First-principles data

Formula, Space group, System, Method, Ionization potential [eV]
CoAsO4, Imma, "(110) surface, 8.0 Å film", HSE12, 8.28